DFT results

| formula | space group | system | theory | result |
|---|---|---|---|---|
| Zr4NiAg | P4/mcc | (101) surface, 4.1 Å film | WC | work function Φ 3.07 eV |
| Ga5P3Sb2(1 0 0) | Imm2, no. 44 | film 8.1 angstroms in thickness | HSE06 hybrid DFT | E_vac − E_CBM 3.80 eV |